DFT results

When LaScNi2Ge2 in P-3m1, #164 is calculated with DFT-r2SCAN, the 5d-projected electron count per La site in the occupied bands is 2.1, the lanthanum 5d band centre (filled states only, Fermi level at zero) is -2.21 eV, the 4f-projected electron count per La site in the occupied bands is 0.2, the lanthanum 4f band centre (filled states only, Fermi level at zero) is -1.47 eV, the 3d-projected electron count per Sc site in the occupied bands is 1.9 and the scandium 3d band centre (filled states only, Fermi level at zero) is -2.35 eV. We ran r2SCAN+SOC on Mg2ZnWN4 in I-42m, #121 and found that its r²SCAN energy gap with spin-orbit interaction is 2.40 eV. We ran r2SCAN+rVV10 on C8H16Br4S2Te in P2_1/c, #14 and found that its shortest C–H bond length is 1.09 angstrom, its shortest C–S bond length is 1.83 angstrom and its shortest Te–Br bond length is 2.70 angstrom. We ran r2SCAN+rVV10 on K3Sc3PaS8 in R-3m and found that its DOS effective mass md* of the conduction band is 0.60 mₑ, its conduction-band effective DOS at 300 K is 1.2e+19 cm⁻³, its spacing of the two lowest conduction bands in the spin channel of the CBM is 0.06 eV, its separation between Ec↑ and Ec↓ is 0.08 eV, its hole mass is 21 mₑ and its valence-band density-of-states effective mass is 7.5 mₑ.